Computed values

## LaMgSi2 [P-3m1]
r2SCAN results
theoretical band gap: 0.00 eV